{"formula": "AlB2-type MgB2", "sg": "P6/mmm, No. 191", "experiment": "bulk modulus 151 GPa", "xc": "r²SCAN", "K_0 [GPa]": 153}
{"formula": "hexagonal GeSb2Te4", "sg": "R-3m", "case": "temperature: 600, bands: hse06, carriers: holes, doping: 19", "xc": "strained cells' stresses (r2SCAN+rVV10)", "longitudinal elastic constant c_l (input to AMSET) [GPa]": 64}
{"formula": "HgGa2SiAs4", "sg": "I-42m, No. 121", "case": "temperature: 300, grain: 50", "xc": "r2SCAN+rVV10", "largest eigenvalue of κ_lat (r2SCAN, phonon BTE, T = 300 K) [W/(m·K)]": 7.56, "isotropic average of the lattice thermal conductivity tensor at 300 K without isotopic disorder (phonon Boltzmann equation, r2SCAN meta-GGA) [W/(m·K)]": 7.26, "4ph scattering rate Γ_4ph normalised by the total rate for heat-carrying modes at 300 K (BTE with r2SCAN force constants) [%]": 17.2, "mean free path above which phonons carry half of the heat at 300 K (Boltzmann transport, r²SCAN) [nm]": 63.3, "lattice thermal conductivity along the a axis at 300 K from the Boltzmann transport equation with r2SCAN [W/(m·K)]": 7.56, "κ_L along b at 300 K (r2SCAN, phonon BTE) [W/(m·K)]": 7.56}
{"formula": "Li2ZnSeS", "sg": "P3m1, No. 156", "xc": "r²SCAN", "net magnetic moment μ [μB per atom]": 0.00}
{"formula": "Rb3AsTe3", "sg": "C2/c, No. 15", "xc": "r2SCAN+rVV10", "net magnetic moment μ [μB per atom]": 0.00}
{"formula": "LaNiP", "sg": "P63/mmc", "case": "(11-24) surface, no spin", "xc": "r²SCAN", "E_vac − E_F [eV]": 3.04}
{"formula": "Pd3Pt5Se8", "sg": "Pmmm", "xc": "r²SCAN", "remark": "without scattering by electrons", "lattice thermal conductivity along the a axis at 300 K from the Boltzmann transport equation with r2SCAN [W/(m·K)]": 24.60, "κ_L along b at 300 K (r2SCAN, phonon BTE) [W/(m·K)]": 18.94, "c-axis lattice thermal conductivity at 300 K from the Boltzmann transport equation with r2SCAN [W/(m·K)]": 16.08, "isotropic average of the lattice thermal conductivity tensor at 300 K without isotopic disorder (phonon Boltzmann equation, r2SCAN meta-GGA) [W/(m·K)]": 20.39, "largest eigenvalue of κ_lat (r2SCAN, phonon BTE, T = 300 K) [W/(m·K)]": 24.60}
{"formula": "Li2Sn2Te3", "sg": "R-3m, No. 166", "xc": "HSE06+D3, of the electrons alone, at long wavelengths", "refraction index": 3.973, "birefringence": 0.771}
{"formula": "Sb2O3", "sg": "Fd-3m", "xc": "HSE", "n-type Fermi surface complexity factor N_v*K* from HSE06": 1.9, "smallest principal electron effective mass (HSE06) [m_0]": 0.62, "effective mass m* of electrons along the axis of largest mass from the HSE06 hybrid functional [m_0]": 0.62, "minimum vertical separation between the two lowest conduction bands near the CBM (HSE06) [eV]": 0.00, "assured Fermi surface complexity factor for electrons from HSE06": 1.9, "assured electron density-of-states effective mass (HSE06) [m_0]": 0.95}
{"formula": "Pr2RuZn4", "sg": "P4/nmm, No. 129", "xc": "r²SCAN", "remark": "4f moments left out", "net magnetic moment μ [μB per atom]": 0.00}
{"formula": "Zr3SiO8", "sg": "I-42m, No. 121", "xc": "r²SCAN", "K_0 [GPa]": 228}
{"formula": "Lu4Zr3O12", "sg": "P-1, No. 2", "xc": "r²SCAN", "enthalpy of formation [eV per atom]": -3.82}